First-principles data

InAlO₃ (indium aluminum oxide) [P6₃/mmc], -0.75% biaxial strain in the (0001) plane; GGA-PBE; harmonic mean of the directional hole effective masses 1.532 m_0
baddeleyite (ZrO₂), -1.5% biaxial strain in the (001) plane; GGA-PBE (remark: doubtful); harmonic mean of the directional hole effective masses 3.073 m_0
Al₃BN₄ [P-43m]; r²SCAN; harmonic mean of the directional hole effective masses 0.754 m_0
K₆ZnS₄ (potassium zinc sulfide) [P6₃mc], -0.75% uniaxial strain along [11-20]; r²SCAN (remark: doubtful); harmonic mean of the directional hole effective masses 1.645 m_0
Rb₂Te (rubidium telluride) [P6₃/mmc], at 4.5 GPa; vdW-DF-cx; harmonic mean of the directional hole effective masses 0.373 m_0
SrO2 [I4/mmm], on the lattice of BaO2; LDA; harmonic mean of the directional hole effective masses 2.264 m_0
K₂SnGeCl₆ [Pm], +1.5% biaxial strain in the (100) plane, other dimensions held; r²SCAN (remark: doubtful); harmonic mean of the directional hole effective masses 0.966 m_0
Ca-Li-Bi compound CaLiBi [P4/nmm]; RPBE+D3; harmonic mean of the directional hole effective masses 0.162 m_0
K4Cl3Br [Pmmm]; LDA; harmonic mean of the directional hole effective masses 0.910 m_0
YSc₄N₅ (yttrium scandium nitride) [Immm]; r²SCAN; harmonic mean of the directional hole effective masses 0.358 m_0
Ni3SO6 [R3]; GGA-PBEsol; harmonic mean of the directional hole effective masses 2.363 m_0; largest atomic spin magnetic moment 1.394 μB
In4GaP5 [Imm2], -2.4% uniaxial strain along [001]; LDA; harmonic mean of the directional hole effective masses 0.135 m_0